Simulation summary

According to r2SCAN+rVV10, hexagonal La(0001) grown on NiSi2(111) has a work of separation of 3.40 J m⁻², a minimum atom–atom distance between film and substrate of 2.98 Å and a contact potential Vc of -1.28 eV.
According to r2SCAN+rVV10, Sc2YTe3 (space group No. 194) has a net spin moment of 0.32 μB per atom.